Calculated properties

When Cs2RbIn9 (I-4m2) is calculated with r2SCAN meta-GGA, the effective mass of electrons is 0.13 mₑ.
When Rb2NbI5Cl (I4mm) is calculated with r²SCAN+rVV10, the effective mass of electrons is 1.30 mₑ.
When Rb3V2Br9 (P63/mmc) is calculated with r²SCAN+U+rVV10, the effective mass of electrons is 1.70 mₑ.
When CsMnZr6I14 (Cmce) is calculated with r²SCAN+rVV10, the effective mass of electrons is 4.10 mₑ.
We ran r²SCAN+rVV10 on Ca2TeSe (P4/mmm) and found that its effective mass of electrons is 0.37 mₑ.
We ran r²SCAN+rVV10 on C16H17ClO2Sn (Cc) and found that its effective mass of electrons is 7.30 mₑ.
We ran r²SCAN+rVV10 on TiGeSe4 (Cmc21) and found that its effective mass of electrons is 0.82 mₑ.
We ran r2SCAN meta-GGA on KGa3 (I-4m2) and found that its effective mass of electrons is 0.80 mₑ.